First-principles data

intermetallic Pt2Al3 (space group P-3m1), neutral Pt monovacancy, 45 atoms/cell; PBE; DOS near EF (about ±0.4 eV) 0.216 states/eV per atom
NiSi2 (space group Fm-3m), Zn substituting for Ni, 25% Zn; rSCAN; DOS near EF (about ±0.4 eV) 0.389 states/eV per atom
intermetallic PtAuSn2 (space group P-3m1), Sn-site Al, 1/18 substitution; PBE; DOS near EF (about ±0.4 eV) 0.417 states/eV per atom
Co4AlSiO8 (space group I-4m2), Co-site Zn, 1/8 substitution; PBE; DOS near EF (about ±0.4 eV) 0.508 states/eV per atom; degree of spin polarisation around EF -83.37 %; total spin magnetic moment of the cell 23 Bohr magnetons; largest atomic spin magnetic moment 2.631 Bohr magnetons